DFT results

At the DFT-LDA level, K₃NaCrCl₆ [R3̄m] (under an applied pressure of 2 GPa) shows a density of electronic states g(E) within roughly 0.4 eV on either side of the Fermi level of 0.215 states/eV per atom, a spin polarisation near the Fermi level of 100 % and a largest single-site spin moment (m_max) of 3.930 Bohr magnetons.

According to GGA-PBEsol, Ta₆WGe₇ [C2/m] has a density of electronic states g(E) within roughly 0.4 eV on either side of the Fermi level of 0.554 states/eV per atom.